zinc blende BeO with Mg on 8.33% of the cation sites, stress-free, one quasi-random Be44Mg4O48 cell by r2SCAN (remark: not checked against measurements) => unit-cell edge length a 3.862 Å